Calculated properties

HSE06 predicts that a neutral vacant arsenic site (site 1 of 5) in orthorhombic InGa6P2As5 [Imm2, no. 44] (28 atoms per supercell) has a computed widest gap near the Fermi level of 0.607 eV and a computed gap between filled and empty levels of 0.000 eV.
PBEsol gives neutral antisite zinc on the lanthanum sublattice (next to 4 Si and 3 Zn) in monoclinic La2ZnSi [P21/m, no. 11] (32-atom supercell, referenced to the pure elements) a formation energy of 1.92 eV.